Computed values

- YNbSe4 (yttrium niobium selenide) in C2/c, -1% biaxial strain parallel to (010): PET-MAD-S 1.6 (machine-learned potential) strain energy 2.055 meV/atom, ⟨σ∥⟩ (tension positive) -1.306 GPa
- Mg2HgZn5Se8 (magnesium mercury zinc selenide) in P3m1, [11-20] axis strained uniaxially by +1.5%: r2SCAN strain energy 1.071 meV/atom, uniaxial normal stress (compression negative) 0.932 GPa